Simulation summary

r²SCAN+U+rVV10 shifted to the HSE06 gap gives Rb3Ti2Cl9 (Cmc21) a calculated onset above band gap of 0.17 eV, an onset of direct absorption at 10 per μm of 4.71 eV, a direct absorption at 589 nm of 0.00 per μm and an efficiency of an ideal solar cell 0.5 μm thick by direct absorption of 6.8 %. DFT-r2SCAN predicts that BiAuNi (#216) has an interband ε2 (3 eV) of 14 and an interband ε2 (5 eV) of 6.0. DFT-r2SCAN predicts that Ba3HfIr2O9 (P63/mmc) has a nearest neighbours (Ir–O) of 2.01 Å, a nearest neighbours (Hf–O) of 2.07 Å and a nearest neighbours (Ba–O) of 2.83 Å. DFT-r2SCAN gives Zn3Ag2 (#71) a states at the Fermi level per eV per atom of its element (Ag 4d) of 0.036 and a states at the Fermi level per eV per atom of its element (Zn 3d) of 0.007. r²SCAN+U+rVV10 gives nickelboussingaultite ((NH4)2Ni(SO4)2·6H2O) a formation energy of -1.11 eV per atom. DFT-HSE06 gives ULiBr6 (#5) a calculated band gap of 2.72 eV. r²SCAN+U gives Fe2LiCs5F12 (#166) a mean Bader basin volume (Cs) of 34.7 Å³, a mean Bader basin volume (Li) of 2.9 Å³, a mean Bader basin volume (Fe) of 7.2 Å³ and a mean Bader basin volume (F) of 15.8 Å³. DFT-r2SCAN predicts that K2PtPuO6 (Fm-3m) has a magnetisation of 0.17 T and a spin polarisation at Fermi level of 100 %. r²SCAN+U predicts that NpBaTlCl6 (#163) has a magnetic moment of 0.44 μB per atom. DFT-r2SCAN predicts that MnTiP (#62) has a magnetic moment of 0.67 μB per atom. r²SCAN+U predicts that RhMnLi3O6 (#5) has an other spins edge below the valence band top of 0.36 eV and an other spins edge above the conduction band bottom of 2.34 eV. DFT-r2SCAN gives Ti6TaBi (Amm2) a formation energy of -0.04 eV per atom. DFT-r2SCAN predicts that In2Pd2Mg (#164) has a plasma frequency of 6.57 eV, a rms Fermi velocity of 10.0 ×10⁵ m/s, a resistivity times mean free path of 11.7 ×10⁻¹⁶ Ω m², a lowest plasma frequency of 6.50 eV, a highest plasma frequency of 6.72 eV and a resistivity times mean free path along best axis of 11.4 ×10⁻¹⁶ Ω m². DFT-r2SCAN gives Au5Cu4Pt (#123) a resistivity times mean free path along worst axis of 11.8 ×10⁻¹⁶ Ω m². DFT-r2SCAN gives CaY3Pd4 (P4/mmm) a bulk modulus of 85 GPa. r²SCAN+rVV10 predicts that HAs2PO6 (P21/c) has a formation energy of -1.59 eV per atom.